Calculated properties

formula & symmetry & system & method & remark & result \\
\hline
Ag$_4$Hg$_2$Sn$_2$Se$_3$STe$_4$ & Cm, monoclinic & - & GGA-PBEsol & - & E$_{mix}$ (ref. Ag$_2$HgSnSe$_2$Te$_2$ and Ag$_2$HgSnS$_2$Te$_2$, both Fmm2) -0.227 meV atom⁻¹ \\
NiCuSn2 & Pmma & Zn substituting for Ni, 1 in 8 & r²SCAN+rVV10 & - & substitution energy 0.73 eV \\
VMo2O8 & P-3m1 & - & r²SCAN+rVV10 & - & net magnetization 0.09 μB per atom \\
YScN$_2$ & C2/m, monoclinic & - & r²SCAN & - & directionally averaged hole effective mass (harmonic mean) 0.373 m_0 \\
(110) Ag$_2$CdGeSe$_2$Te$_2$ surface & Fmm2, orthorhombic & d$_{slab}$ = 9.2 Å & HSE & - & calculated E$_g$ (direct) 1.602 eV \\
KTlO & C2/m & (010) surface, 7.2 Å film & HSE & - & ⟨d$_{NN}$⟩ 2.388 Å; geometric slab thickness excluding atomic radii 6.022 Å; shortest interatomic distance 2.216 Å \\
TiO & P-62m & Ce substituting for Ti (6-fold site), 16.7% Ce & optB88-vdW & doubtful: the average over energy may be far from the value at the Fermi level itself, and can even change the other way & density of states within about 0.4 eV of the Fermi energy 0.469 states/eV per atom \\
HfZr$_2$Zn$_3$ & P4/mmm, tetragonal & - & r²SCAN-L & - & density of states within about 0.4 eV of the Fermi energy 0.463 states/eV per atom \\
MgLa$_3$Al$_2$ & P-3m1, trigonal & neutral missing lanthanum atom (next to 4 Al and 4 Mg), relative to the pure elements, supercell of 48 atoms & r²SCAN+D3(BJ) & - & ΔE$_f$ 1.37 eV \\
Mo₃TeSSe₄ & Cm & - & TPSS & doubtful: it includes the strain energy of another functional's geometry & E$_{mix}$ (ref. Mo$_3$S$_2$Se$_4$ and Mo$_3$Te$_2$Se$_4$, both Cm) -1.915 meV atom⁻¹ \\
nickel monosilicide & - & (001) slab, thickness of about 8 Å, with substitution of the outermost Ni by Pt & MGGAC & - & vacuum work function 4.96 eV \\
Pb$_3$Zr$_2$SnO$_9$ & Cm, monoclinic & - & GGA-PBEsol & - & electron effective mass 0.36 m_0 \\
(110) TaIrSi surface & Pnma, orthorhombic & d$_{slab}$ = 8.1 Å & HSE & - & density of states within about 0.2 eV of the Fermi energy 0.381 states/eV per atom \\
MnFe2Ge & F-43m & - & r²SCAN & doubtful & lowest ω$_{opt}$(Γ) (< 0 if imaginary) 189.3 cm⁻¹ \\
(11-20) RbLiSnCl$_6$ surface & P312, trigonal & d$_{slab}$ = 13.0 Å & HSE12 & - & calculated E$_g$ (direct) 3.336 eV \\
Hf$_3$Ti$_4$TaN$_8$ & R-3m, rhombohedral & neutral titanium antisite on the hafnium site, 32-site supercell & r²SCAN & - & density of states within about 0.4 eV of the Fermi energy 0.395 states/eV per atom \\
Hf$_2$PtSe$_4$Te$_2$ & - & neutral tellurium antisite on the selenium site (site 2 of 4) in a sheet, 27-site supercell & r²SCAN & - & electron affinity (EA) 4.61 eV \\
Ga$_6$P$_3$AsSb$_2$ & P3m1, trigonal & neutral missing gallium atom (site 4 of 6), relative to the pure elements, supercell of 36 atoms & PBEsol+D3(BJ) & doubtful: it includes the strain energy of another functional's geometry & ΔE$_f$ 4.06 eV \\
SrCuInS$_3$ & Cmcm, orthorhombic & nitrogen on the sulfur site (6-fold site), 1 of 18 replaced & r²SCAN & - & cell spin magnetic moment 0.990 Bohr magnetons; highest spin moment of any atom 0.139 Bohr magnetons \\
CsKCdSn & Amm2, orthorhombic & neutral cadmium antisite on the tin site (site 2 of 2), relative to the pure elements, supercell of 32 atoms & PET-OMat-S (machine-learned potential) & - & ΔE$_f$ 1.03 eV \\
Ba3La6Co2Cu & P-31m & - & AM05 & - & calculated E$_{gap}$ 0.00 eV \\
bismuth selenide bromide & - & two-dimensional crystal & HSE12s & doubtful & valence band maximum below the vacuum level 7.16 eV \\
Mg$_2$Pt$_5$Au & Pbam, orthorhombic & neutral missing gold atom, relative to the pure elements, supercell of 32 atoms & HSE & doubtful: it includes the strain energy of another functional's geometry & ΔE$_f$ 1.49 eV \\
V$_{13}$Cr$_3$ & Amm2, orthorhombic & neutral vanadium antisite on the chromium site (next to 1 Cr and 7 V), Cr-rich case, periodic cell with 32 atoms & r²SCAN & - & ΔE$_f$ -0.15 eV \\